{"formula": "TiMo3Se8", "sg": "Pmm2", "xc": "r2SCAN+rVV10", "near-Fermi-level density of states (DOS, window half-width ≈ 0.4 eV) [states/eV per atom]": 0.327}
{"formula": "delafossite PdCoO2", "sg": "R-3m", "xc": "GGA-PBEsol", "near-Fermi-level density of states (DOS, window half-width ≈ 0.4 eV) [states/eV per atom]": 0.314}
{"formula": "Ca2AlO4", "sg": "I4/mmm", "xc": "HSE12", "near-Fermi-level density of states (DOS, window half-width ≈ 0.4 eV) [states/eV per atom]": 0.398}
{"formula": "Y5Ge3O", "sg": "P6_3/mcm", "case": "N_O, 1 in 4", "xc": "r²SCAN", "near-Fermi-level density of states (DOS, window half-width ≈ 0.4 eV) [states/eV per atom]": 0.328}
{"formula": "Pd2CuIn", "sg": "P4/mmm", "xc": "HSE12s", "near-Fermi-level density of states (DOS, window half-width ≈ 0.4 eV) [states/eV per atom]": 0.211}
{"formula": "Sc2PdGa3", "sg": "P6_3/mmc", "case": "V_Ga×, 36-atom cell", "xc": "r²SCAN", "near-Fermi-level density of states (DOS, window half-width ≈ 0.4 eV) [states/eV per atom]": 0.725}
{"formula": "MgCuSb", "sg": "Cmc2_1", "case": "Bi_Sb, 1 in 8", "xc": "TASK", "near-Fermi-level density of states (DOS, window half-width ≈ 0.4 eV) [states/eV per atom]": 0.049}
{"formula": "SrMg11Pt", "sg": "P-1", "case": "Pt_Mg× (next to 8 Mg and 2 Pt), 26-atom cell", "xc": "DFT-LDA", "near-Fermi-level density of states (DOS, window half-width ≈ 0.4 eV) [states/eV per atom]": 0.501}
{"formula": "Zr6RhAl2", "sg": "P-62m", "xc": "HSE", "near-Fermi-level density of states (DOS, window half-width ≈ 0.4 eV) [states/eV per atom]": 0.800}
{"formula": "Mg3Pd2AuGa3", "sg": "P-62m", "xc": "r²SCAN", "remark": "doubtful", "near-Fermi-level density of states (DOS, window half-width ≈ 0.4 eV) [states/eV per atom]": 0.287}
{"formula": "Nb3B2", "sg": "P4/mbm", "case": "Y_Nb (6-fold site), 1 in 18", "xc": "r2SCAN+D3(BJ)-ATM", "near-Fermi-level density of states (DOS, window half-width ≈ 0.4 eV) [states/eV per atom]": 0.360}
{"formula": "SrTaIr", "sg": "P4/nmm", "xc": "GGA-PBEsol", "near-Fermi-level density of states (DOS, window half-width ≈ 0.4 eV) [states/eV per atom]": 0.764}
{"formula": "CrAu12In3", "sg": "P4/mmm", "xc": "WC", "near-Fermi-level density of states (DOS, window half-width ≈ 0.4 eV) [states/eV per atom]": 0.366, "DOS spin polarization near E_F [%]": -0.05, "maximum spin magnetic moment on a single atom [μ_B]": 3.829}
{"formula": "TaSn2PtSe8", "sg": "P3m1", "case": "Ga_Sn (site 2 of 2), 12.5% Ga", "xc": "HSE", "near-Fermi-level density of states (DOS, window half-width ≈ 0.4 eV) [states/eV per atom]": 0.217}
{"formula": "double perovskite Ba2CdReO6", "xc": "r²SCAN", "near-Fermi-level density of states (DOS, window half-width ≈ 0.4 eV) [states/eV per atom]": 0.356, "DOS spin polarization near E_F [%]": 91.61, "maximum spin magnetic moment on a single atom [μ_B]": 0.553}
{"formula": "Sr2Rh5Sb4", "sg": "Fmmm", "case": "Bi_Sb, 1 in 12", "xc": "DFT-LDA", "near-Fermi-level density of states (DOS, window half-width ≈ 0.4 eV) [states/eV per atom]": 0.573}
{"formula": "Ag2PO4", "sg": "Fddd", "case": "S substituting for P, 1 in 6", "xc": "DFT-LDA", "near-Fermi-level density of states (DOS, window half-width ≈ 0.4 eV) [states/eV per atom]": 0.333}
{"formula": "Ti2GaC", "sg": "R3m", "xc": "DFT-LDA", "near-Fermi-level density of states (DOS, window half-width ≈ 0.4 eV) [states/eV per atom]": 0.436}
{"formula": "Hf3Te", "sg": "P1", "case": "Hf_Te×, 32-atom cell", "xc": "r²SCAN", "near-Fermi-level density of states (DOS, window half-width ≈ 0.4 eV) [states/eV per atom]": 0.659}
{"formula": "V2TiMoS8", "sg": "Pmm2", "xc": "rVV10", "near-Fermi-level density of states (DOS, window half-width ≈ 0.4 eV) [states/eV per atom]": 0.513, "DOS spin polarization near E_F [%]": 21.66, "maximum spin magnetic moment on a single atom [μ_B]": 0.783}
{"formula": "Ti3Co2Au3", "sg": "P-62m", "case": "Cu_Au, 1 in 9", "xc": "BEEF-vdW", "near-Fermi-level density of states (DOS, window half-width ≈ 0.4 eV) [states/eV per atom]": 0.757}
{"formula": "Mn4Co3", "sg": "R-3", "xc": "r2SCAN+rVV10", "near-Fermi-level density of states (DOS, window half-width ≈ 0.4 eV) [states/eV per atom]": 0.787, "DOS spin polarization near E_F [%]": 58.34, "maximum spin magnetic moment on a single atom [μ_B]": 3.635}
{"formula": "Ag2Zn5Al", "sg": "I4/mmm", "case": "neutral Zn vacancy (next to 4 Ag and 8 Zn), 32-atom cell", "xc": "r²SCAN", "near-Fermi-level density of states (DOS, window half-width ≈ 0.4 eV) [states/eV per atom]": 0.282}
{"formula": "Ta7VC8", "sg": "P-1", "xc": "GGA-PBEsol", "near-Fermi-level density of states (DOS, window half-width ≈ 0.4 eV) [states/eV per atom]": 0.348}